YZrSnC (space group P-3m1), on the lattice of ScZrSnC by GGA-PBEsol (remark: doubtful) → e-ph resistivity at 300 K (I ∥ ab) 16.65 uOhm cm, λ 0.263, electronic mean free path at T = 300 K 9.232 nm
ZnLaNi₂As₂ (space group P3̄m1), cell parameters taken from MgLaNi₂As₂ by GGA-PBEsol → e-ph resistivity at 300 K (I ∥ ab) 65.32 uOhm cm, phonon-limited resistivity along the c axis at 300 K 75.24 uOhm cm, λ 0.648, electronic mean free path at T = 300 K 3.008 nm
La₂PdCuGe₂ (space group P6̄m2) by r²SCAN → e-ph resistivity at 300 K (I ∥ ab) 32.88 uOhm cm, phonon-limited resistivity along the c axis at 300 K 594.0 uOhm cm, λ 0.348, electronic mean free path at T = 300 K 6.276 nm
Sc2CS (space group P63/mmc) by GGA-PBEsol (remark: doubtful) → e-ph resistivity at 300 K (I ∥ ab) 53.23 uOhm cm, phonon-limited resistivity along the c axis at 300 K 104.1 uOhm cm, λ 0.149, electronic mean free path at T = 300 K 14.80 nm
IrPt (space group P4/mmm) by GGA-PBEsol → e-ph resistivity at 300 K (I ∥ ab) 8.453 uOhm cm, phonon-limited resistivity along the c axis at 300 K 7.205 uOhm cm, λ 0.489, electronic mean free path at T = 300 K 5.398 nm
In₃P₂As (space group P3̄m1), uniaxial [0001] strain of +0.5% by r²SCAN → e-ph resistivity at 300 K (I ∥ ab) 45.37 uOhm cm, phonon-limited resistivity along the c axis at 300 K 48.46 uOhm cm, λ 1.112, electronic mean free path at T = 300 K 2.799 nm
CaTiPd₂ (space group P4/mmm) by r²SCAN → e-ph resistivity at 300 K (I ∥ ab) 17.86 uOhm cm, phonon-limited resistivity along the c axis at 300 K 39.42 uOhm cm, λ 0.316, electronic mean free path at T = 300 K 6.241 nm
Ta₂SiC (space group P6₃/mmc) by r²SCAN → e-ph resistivity at 300 K (I ∥ ab) 22.71 uOhm cm, phonon-limited resistivity along the c axis at 300 K 13.68 uOhm cm, λ 0.368, electronic mean free path at T = 300 K 8.942 nm
WMoRh₆ (space group P6̄m2) by r²SCAN → e-ph resistivity at 300 K (I ∥ ab) 21.81 uOhm cm, phonon-limited resistivity along the c axis at 300 K 19.82 uOhm cm, λ 0.437, electronic mean free path at T = 300 K 6.143 nm
IrRh (space group R-3m) by GGA-PBEsol → e-ph resistivity at 300 K (I ∥ ab) 5.052 uOhm cm, phonon-limited resistivity along the c axis at 300 K 5.365 uOhm cm, λ 0.401, electronic mean free path at T = 300 K 7.652 nm
Pd₅Ge₂Si₃ (space group P4/mmm), cell parameters taken from Ru₅Ge₂Si₃ by GGA-PBEsol → e-ph resistivity at 300 K (I ∥ ab) 10.82 uOhm cm, phonon-limited resistivity along the c axis at 300 K 16.05 uOhm cm, λ 0.452, electronic mean free path at T = 300 K 8.367 nm
Ta₂Mo₃Ni (space group R3̄m), cell parameters taken from Ta₂V₃Ni by GGA-PBEsol → e-ph resistivity at 300 K (I ∥ ab) 43.61 uOhm cm, phonon-limited resistivity along the c axis at 300 K 48.64 uOhm cm, λ 0.836, electronic mean free path at T = 300 K 2.194 nm
Lu2SbTe (space group R3m), on the lattice of Y2SbTe by GGA-PBEsol → e-ph resistivity at 300 K (I ∥ ab) 48.42 uOhm cm, phonon-limited resistivity along the c axis at 300 K 172.6 uOhm cm, λ 0.432, electronic mean free path at T = 300 K 3.873 nm
NiCu (space group P6̄m2) by GGA-PBEsol → e-ph resistivity at 300 K (I ∥ ab) 3.707 uOhm cm, phonon-limited resistivity along the c axis at 300 K 4.863 uOhm cm, λ 0.123, electronic mean free path at T = 300 K 18.29 nm
TaIr₂Cu (space group I4/mmm) by r²SCAN → e-ph resistivity at 300 K (I ∥ ab) 18.06 uOhm cm, phonon-limited resistivity along the c axis at 300 K 6.741 uOhm cm, λ 0.326, electronic mean free path at T = 300 K 8.872 nm
W₂Cu₃Zn (space group P4/mmm) by r²SCAN → e-ph resistivity at 300 K (I ∥ ab) 9.800 uOhm cm, phonon-limited resistivity along the c axis at 300 K 28.09 uOhm cm, λ 0.487, electronic mean free path at T = 300 K 9.884 nm